Simulation summary

Calculations on the gas-phase reaction SnCl3(NH2) → SnCl2(NH2) + Cl with PBE0-D3(BJ) yield a bond dissociation enthalpy at 298 K of 344.3 kJ/mol and a reaction entropy at 298 K and 1 bar of 133 J/(mol K).